Computed values

a-HfO2 with a surface OH coverage of 6.7 per nm², reaction C4H9S* + H* → BuSH at a full inhibitor layer of butanethiol (bound by BuSH + OH* → C4H9S* + H2O; 3.3 per nm²), 1.19 nm² periodic slab model by transition-state theory on ωB97M-V//r2SCAN+rVV10 (remark: r2SCAN+rVV10 missed its lab check on layers' densities and losses; one patch of a glass that a learned potential made) => Arrhenius activation energy of the forward reaction (250 °C) 1.01 eV, log10 of the rate constant of the forward reaction in s⁻¹ (250 °C) 2.9, log10 of the reverse rate constant in s⁻¹ (250 °C) 12.1, Arrhenius activation energy of desorption of the gaseous product (250 °C) 1.36 eV, log10 of the rate constant of desorption of the gaseous product in s⁻¹ (250 °C) 4.6
amorphous SiO2 with 4.1 OH per nm², reaction C6H4N3* + H* → benzotriazole at a full inhibitor layer of benzotriazole (bound by benzotriazole + OH* → C6H4N3* + H2O; 2.1 per nm²), 1.45 nm² cell by transition-state theory on rev-vdW-DF2//r2SCAN+rVV10 (remark: r2SCAN+rVV10 missed its lab check on layers' densities and losses; one patch of a glass that a learned potential made; the saddle covers only part of the step; the slab has a lower form) => Arrhenius activation energy of the forward reaction (250 °C) 1.67 eV, log10 of the rate constant of the forward reaction in s⁻¹ (250 °C) -3.2
amorphous Al2O3 with 7.2 OH per nm², reaction C4H4N* + H* → pyrrole at a full inhibitor layer of pyrrole (bound by pyrrole + OH* → C4H4N* + H2O; 2.7 per nm²), 1.11 nm² cell by transition-state theory on ωB97M-V//r2SCAN+rVV10 (remark: r2SCAN+rVV10 missed its lab check on layers' densities and losses; one patch of a glass that a learned potential made; the slab has a lower form) => Arrhenius activation energy of the forward reaction (250 °C) 0.60 eV, log10 of the rate constant of the forward reaction in s⁻¹ (250 °C) 7.3, log10 of the reverse rate constant in s⁻¹ (250 °C) 5.4, Arrhenius activation energy of desorption of the gaseous product (250 °C) 0.54 eV, log10 of the rate constant of desorption of the gaseous product in s⁻¹ (250 °C) 10.6